{"compound": "amorphous SiO₂ with 4.1 OH/nm²", "system": "reaction O-H* + Hf(MeCp)2Me2 → O-Hf(MeCp)Me2* + MeCpH (Hf(MeCp)2Me2 = dimethylbis(methylcyclopentadienyl)hafnium), 1.45 nm² supercell", "method": "rev-vdW-DF2//r2SCAN+rVV10", "remark": "r2SCAN+rVV10 missed its lab check on barriers; one patch of a glass that a learned potential made; the saddle may be that of another motion; the slab has a lower form", "activation barrier from the adsorbed state [eV]": 1.29, "transition-state energy relative to the separated reactants [eV]": 0.35}
{"compound": "Si(100)-(2×1) with NH₂-Si-Si-H dimers, all oriented the same way along the row", "system": "reaction N-H* + MoO2Cl2 → N-MoO2Cl* + HCl (first ligand exchange), 1.18 nm² surface cell", "method": "r2SCAN+rVV10", "remark": "this method missed its lab check on barriers", "activation energy from the adsorbed state [eV]": 0.51, "transition-state energy relative to the separated reactants [eV]": -0.69, "backward barrier from an intermediate [eV]": 0.39, "E_a,overall incl. desorption (largest energy increase from any state to a later one) [eV]": 1.18}